DFT results

formula; symmetry; theory; calculated bandgap [eV]
tetragonal NiCoP; P4/nmm; DFT-r2SCAN; 0.00
cubic CoCs2F6; Fm-3m; DFT-HSE06; 3.82
tetragonal Sn6Co4Zr; I-42m; DFT-r2SCAN; 0.00
monoclinic ordered GeSe0.5S1.5; Cm; GW (G₀W₀@r2SCAN); 3.40
monoclinic TlK3Rb2Br6; C2/m; r2SCAN+rVV10; 4.25
monoclinic AuZn2Te3; Cc; r2SCAN+rVV10; 0.00
monoclinic ordered ZrGe0.5Si0.5; P2_1/m; DFT-r2SCAN; 0.00
monoclinic MoBaTl2Br8; P2/m; DFT-HSE06; 0.00
monoclinic Mn3Tl2Br8; C2/m; DFT-HSE06; 4.29
monoclinic PuCe2Sr3N6; C2/m; DFT-HSE06; 1.45
tetragonal SnGaAu; P4/nmm; DFT-r2SCAN; 0.00
orthorhombic Hg2FrF7; Cmmm; DFT-HSE06; 0.00
monoclinic Bi3AuNi; P2_1/m; r2SCAN+rVV10; 0.00
trigonal PaMnSbO6; P-31c; r2SCAN+U; 2.83
MgTe2; Pnnm; DFT-HSE06; 1.40
Li2YbPuF8; I-4; DFT-r2SCAN; 0.00